Calculated properties

Formula & System & Functional & Result \\
\hline
gaseous Ta(CH3O)4F & - & ωB97X-D3(BJ) & dipole moment 0.38 D \\
gaseous Fe(C4H6O2)(CO)4 (C4H6O2 has SMILES C=CC(=O)OC) & from the crystal with space group P21/c, 4 formula units per primitive cell & rev-vdW-DF2 & dipole moment 1.91 D; mean r(Fe–C) 1.897 Å \\